Computed values

## InGaZnO4 with an amorphous structure, In atom (bonded to 5 O; 3.97 Å from the defect) at an O vacancy holding one H (charge +1; as H on metal; the missing O was bonded to 1 In, 1 Ga and 2 Zn; nearest metals Ga at 1.9 Å, In at 2.3 Å, Zn at 2.6 Å, Zn at 3.1 Å and In at 3.6 Å)
LAK on r2SCAN geometries results
remark: such values missed their lab check, which had only other elements; a learned potential made the glass; includes a lasting rearrangement of the glass
¹¹⁵In quadrupole coupling C_Q (eQV_zz/h): -150 MHz

## amorphous In-Ga oxide (In:Ga = 3:1), In atom (with a share of the trapped electrons; neighbours O at 2.10, 2.13, 2.21 and 2.21 Å; nearest metal In at 3.11 Å; 4.67 Å from the defect) at interstitial H (charge -1; as a hydroxyl; nearest metals In at 2.5 Å, In at 2.5 Å, In at 2.8 Å, In at 3.0 Å and In at 3.1 Å)
r2SCAN meta-GGA results
remark: such values missed their lab check, which had only other elements; a learned potential made the glass; it may ionize in a larger cell; metals trap two of the electrons, and in HSE06 such forms are almost never as stable as charge +1; includes a lasting rearrangement of the glass
¹¹⁵In quadrupole coupling C_Q (eQV_zz/h): 196 MHz
asymmetry parameter η of the electric field gradient tensor: 0.53

## non-crystalline In–Ga–Zn oxide with [In]:[Ga]:[Zn] = 10:1:1, In atom (bonded to 7 O; to 6 O without the defect; 3.81 Å from the defect) at an O vacancy (charge 0; the missing O was bonded to 3 In; nearest metals In at 1.9 Å, In at 2.0 Å, In at 2.3 Å, In at 3.5 Å and In at 3.8 Å)
HSE06 on r2SCAN geometries results
remark: such values missed their lab check, which had only other elements; a learned potential made the glass; it may ionize in a larger cell; the sign means little, as η is near 1
¹¹⁵In quadrupole coupling C_Q (eQV_zz/h): 152 MHz